compound, space group, experiment, method, remark, static dielectric constant
Na3AsS4, P-421c, -, GGA-PBEsol, -, 10.8
GeSi5, "Imm2, #44", -, GGA-PBE, doubtful, 13.7
Al4PSb3, "I-42m, #121", -, GGA-PBEsol, doubtful, 12.9
TiO2 (titanium dioxide), "P3_221, #154", "TiO2 (rutile, P42/mnm): static permittivity 100 (ceramic)", GGA-PBEsol, -, 8.1
Mg2GeO4, I-42d, -, GGA-PBEsol, -, 9.7
ZnCdGeSiO6, "R3, #146", -, GGA-PBEsol, -, 14.3
Li4SO, "P4/mmm, #123", -, GGA-PBEsol, -, 12.0
Sr2HfTiO6, "I4/m, #87", "SrHf0.5Ti0.5O3 (alloy): static permittivity 62.8 (epitaxial film, grown at 750 °C)", GGA-PBE, -, 75.6
AlBP2, "Cm, #8", -, GGA-PBE, -, 11.0
LuOCl (lutetium oxychloride), "P4/nmm, #129", -, GGA-PBE, -, 27.3
CsKNaAlH6, "F-43m, #216", -, GGA-PBEsol, -, 9.3
Sc2GaN3, "Cmc2_1, #36", -, r²SCAN, -, 21.2
Y2InGaO6, "R3, #146", -, GGA-PBEsol, -, 16.3
MgCdIn4O8, "F-43m, #216", -, GGA-PBEsol, -, 10.1
YTaO4 (yttrium tantalate), "P2_1, #4", -, GGA-PBEsol, -, 23.3
Hf2ZrSi3N8, "P1, #1", -, GGA-PBEsol, -, 20.1
ScInN2, "R3m, #160", -, r²SCAN, -, 11.9
Sc4AlInN6, "Pm, #6", -, GGA-PBEsol, doubtful, 47.2
tetragonal lead titanate, "P4mm, #99", "static permittivity 200 (perovskite, approximate value)", GGA-PBE, -, 33.2
NaBa2O6Cl, "Fm-3m, #225", -, GGA-PBEsol, doubtful, 12.0
MgSiO3, R3c, "MgSiO3 (phase not stated): static permittivity 6 (ceramic, at 1 MHz)", GGA-PBEsol, -, 12.9
Sn2GeSi3N8, "R3m, #160", -, GGA-PBEsol, -, 15.2
CdAlGaS4, "I-4, #82", -, GGA-PBEsol, -, 8.9
CrMoO6, "Pm, #6", -, PBE+D3(BJ), -, 6.9